Calculated properties

crystal, space group, case, theory, remark, result
Sc2WBiO8, Cmmm, "(010) surface, film thickness 3.4 Å", WC, doubtful, work function 5.72 eV
Co2AsO4Cl, P21/m, "Si_As center, on 1 of 4 sublattice sites", vdW-DF-cx, -, net spin moment of the cell 25 μB; largest spin moment on one atom 2.651 μB
Fe3Ni, R-3m, "(0001) surface, film thickness 4.8 Å", r2SCAN+rVV10, -, density of states within about 0.2 eV of the Fermi level 0.771 states/eV per atom; spin polarisation near the Fermi level -65.64 %; largest spin moment on one atom 3.134 μB
MgAg2TiS4, I-4, "P substituting for S, 1 in 16", SevenNet-0 (machine-learned potential), -, substitution energy 1.67 eV
Ge3Te4, -, "thin film exposing the (001) face, approximately 12 Å thick, with S on the outermost Te sites", DFT-LDA, -, computed band gap 0.00 eV
ZrVPt6, P4/mmm, "v_Pt⁰ center (next to 8 Pt and 4 Zr), 32-atom host supercell", DFT (r2SCAN), -, mean outward shift of the defect site's first shell of neighbours -0.045 Å; largest shift of a host atom 0.093 Å
Ir6NiGa5, -, "thin film exposing the (001) face, ~13 Å thick ({110} of the parent cubic lattice), outermost Ga replaced by Cd", DFT (PBEsol), -, computed band gap 0.00 eV
K2HOCl, P21/m, "(010) surface, film thickness 8.3 Å", WC, -, electron affinity 0.64 eV
YFe2Ga2C, P4/mmm, "Lu_Y center, on 1 of 4 sublattice sites", OFR2, -, density of states within about 0.4 eV of the Fermi level 0.605 states/eV per atom
CoS2Cl2, C2/m, "(001) surface, film thickness 20.9 Å", HISS, "doubtful: a missing or small moment may come from starting with too little spin, or none", work function 6.40 eV
MnPt4Ni5, P4/m, -, hybrid DFT (HSE06), -, net magnetic moment 1.03 μB per atom
Sc4Ir2In, R-3m, -, optB88-vdW, -, density of states within about 0.4 eV of the Fermi level 0.619 states/eV per atom
Ti2CrRh, P4/mmm, "neutral Cr vacancy, 32-atom cell, from the pure elements", DFT (r2SCAN), -, formation energy 1.75 eV
Ti2TaRu6Al3, P-3m1, -, DFT (r2SCAN), -, lattice constant a 4.304 Å; lattice constant c 10.54 Å; density 9.469 g/cm³; mean distance to the nearest neighbour 2.614 Å; shortest distance between two atoms 2.599 Å
RhAsS, Pca21, "(010) surface, film thickness 5.8 Å", DFT-LDA, -, electron affinity 4.86 eV
BiInSe3, Pnma, -, DFT (r2SCAN), -, computed smallest direct gap 1.669 eV
Ga3SeS2, Cm, "two-dimensional (2D) nanosheet, 2-layer-thick film", HSE06+D3(BJ), doubtful, ionization potential 6.07 eV
SrNi2V2O8, R-3, "F substituting for O (4-fold site), 1 in 32", DFT (r2SCAN), -, net spin moment of the cell 1 μB; largest spin moment on one atom 1.622 μB
ZrMoS4, P-3m1, "S_i⁰ center, 48-atom host supercell", GFN1-xTB (tight binding), "doubtful: the cells may differ in a second way, such as a distortion that only some of them made, so their differences needn't come from the stated change", density of states within about 0.4 eV of the Fermi level 0.501 states/eV per atom
zinc metasilicate (ZnSiO3), Ibam, "Ni_Si center, on 1 of 8 sublattice sites", AM05, -, net spin moment of the cell 4 μB; largest spin moment on one atom 1.995 μB
ZrTi2Ir, Ama2, -, DFT (r2SCAN), doubtful, density of states within about 0.4 eV of the Fermi level 1.252 states/eV per atom
Ti2IrRh9, P4/mmm, "Ti_Ir⁰ center, 48-atom supercell, referenced to the pure elements", r2SCAN+SOC, doubtful, formation energy -2.76 eV
MgSc2Co, P4/mmm, "Hf_Sc center, on 1 of 16 sublattice sites", HISS, "doubtful: the average over energy may be far from the value at the Fermi level itself, and can even change the other way", density of states within about 0.4 eV of the Fermi level 0.271 states/eV per atom; spin polarisation near the Fermi level 66.22 %
Cs2AgAuTe2, P-6m2, "(11-20) surface, 9.5 Å film", DFT (PBEsol), -, ionization potential 4.09 eV